{"compound": "Ta4Pd", "space_group": "#2", "method": "PET-MAD-S 1.6 (machine-learned potential)", "isotropic shear modulus μ (Hill approximation) [GPa]": 65.32, "VRH Young's modulus [GPa]": 174.5, "Poisson's ratio (Hill)": 0.336, "polycrystalline longitudinal elastic wave velocity vl [km/s]": 4.087, "transverse elastic wave velocity in the polycrystal [km/s]": 2.031, "Debye temperature from elastic constants [K]": 261.8}